First-principles data

Ca4SbBr5 (space group C2/m) by r2SCAN+rVV10 -> elastic shear modulus 13 GPa, elastic modulus (E) 34 GPa
Cs2PdC2 (space group P-3m1), temperature: 600, bands: hse06, carriers: electrons, doping: 19 by AMSET without the carriers' screening of phonons (r2SCAN's bands fitted to HSE06's, with spin-orbit coupling) -> μn at 600 K from AMSET 5 cm²/Vs, electron mobility μe at 600 K along the second-highest-mobility axis (AMSET) 2 cm²/Vs, polar optical phonon (POP) fraction of intrinsic electron scattering at 600 K 97 %, electron POP scattering rate at 600 K (undoped crystal) 582.5 per ps, electron mobility at n = 10¹⁹ cm⁻³ and 600 K (AMSET) 4 cm²/Vs, electrical conductivity σ calculated with AMSET for 10¹⁹ cm⁻³ electron doping at 600 K 7 S/cm